Computed values

amorphous SiO2 surface carrying 4.1 × 10¹⁴ OH/cm², band of the rock of CH3 bonded to Si (the highest in wavenumber of 3 such; 2 modes per cell) at the reacting site after the step O-H* + SiMe3Cl → O-SiMe2Cl* + CH4, 1.5 nm² surface cell | r²SCAN+rVV10 (remark: not checked against measurements; one small patch, and a learned potential made the glass; the product may have lower forms) | infrared intensity (per cell, field normal to the surface) 41 km/mol
H–Si(100)(2×1) with one Si–H bond per dimer atom, band of the skeletal bend at CH bonded to two C and Ru (mixed with the antisymmetric Ru-C stretch of CH bonded to two C and Ru; 2 modes per cell) at the reacting site after the step Si-H* + RuCp2 → Si-Ru(C5H5)* + CpH, 1.2 nm² surface cell | r²SCAN+rVV10 (remark: not checked against measurements; this method's intensities are noisy on Si and Ge, and weak ones by twofold or more; the product may have lower forms) | infrared intensity (per cell, field normal to the surface) 0.8 km/mol
β-Si3N4(0001) with surface densities of 6.0 nm⁻² for NH2 and 6.0 nm⁻² for NH, band of the antisymmetric C-H stretch of CH3 bonded to O (5 modes per cell) at the reacting site after the step N-H* + Hf(OMe)4 → N-Hf(OMe)3* + MeOH, 1.5 nm² surface cell | GGA-PBEsol (remark: not checked against measurements; the product may have lower forms; rough, from few k-points) | infrared intensity (per cell, summed over both in-plane directions) 220 km/mol
hydroxylated α-Al2O3(0001) (15.3 bridging OH/nm²), band of the Si-O stretch of O bonded to two Al and Si (mixed with the skeletal bend at Si bonded to three C and O; one mode per cell) at the reacting site after the step O-H* + SiMe3Cl → O-SiMe3* + HCl, 1.4 nm² surface cell | GGA-PBEsol (remark: not checked against measurements; the product may have lower forms) | infrared intensity (per cell, field normal to the surface) 160 km/mol
clean Si0.5Ge0.5(001)-2×1, band of the bend of SiH bonded to two Ge and Si (2 modes per cell) at the reacting site after the step SiH4(g) → SiH3* + H* (at the two atoms of one dimer (bare Si and bare Si)), 2.5 nm² surface cell | GGA-PBEsol (remark: not checked against measurements; the product may have lower forms) | infrared intensity (per cell, field normal to the surface) 0.2 km/mol
H–Ge(100)(2×1) with one Ge–H bond per dimer atom, band of the bend of GeH bonded to three Ge (8 modes per cell) at the reacting site after the step Ge-H* + Hf(NEtMe)4 → Ge-Hf(NEtMe)3* + HNEtMe, 1.3 nm² surface cell | GGA-PBEsol (remark: not checked against measurements; the product may have lower forms) | infrared intensity (per cell, field normal to the surface) 1.0 km/mol
(-111) facet of monoclinic HfO2 hydroxylated to 2.3 terminal and 2.3 bridging OH sites per nm², band of the skeletal bend at W bonded to five F and two O (mixed with the skeletal bend at Hf bonded to F and six O; the 3rd highest in wavenumber of 3 such; one mode per cell) at the reacting site after the step O-H* + WF6 → O-WF5* + HF, 1.3 nm² surface cell | GGA-PBEsol (remark: not checked against measurements; the product may have lower forms; less sure, as it couples to atoms that were held; rough, from few k-points) | infrared intensity (per cell, summed over both in-plane directions) 15 km/mol
bare Ru(0001) surface, band of the torsion of CH3 bonded to Ru and Si (2 modes per cell) at the reacting site before the step Cl* + SiMe3* → SiMe3Cl (earlier: SiMe3Cl dissociates at its bond to Cl), 1.0 nm² surface cell | GGA-PBEsol (remark: not checked against measurements) | infrared intensity (per cell, field normal to the surface) 4.3 km/mol
fluorinated bixbyite In2O3(111), with 10.1 F per nm², band of the In-F stretch of F bonded to In (one mode per cell), 1.8 nm² surface cell | GGA-PBEsol (remark: not checked against measurements; one of several forms of this termination; noisy force constants) | infrared intensity (per cell, field normal to the surface) 23 km/mol